{"compound": "trigonal InBNP", "space_group": "P3m1", "system": "(0001) in-plane biaxial strain of -0.8%", "method": "PBE+D3", "strain energy [meV per atom]": 1.636, "avg. in-plane stress (+ = tension) [GPa]": -2.401}
{"compound": "orthorhombic MoRu11", "space_group": "Pmm2", "system": "ε_[100] = +1%, uniaxial", "method": "CHGNet 0.3.0 (machine-learned potential)", "strain energy [meV per atom]": 0.586, "uniaxial normal stress (compression negative) [GPa]": 1.338}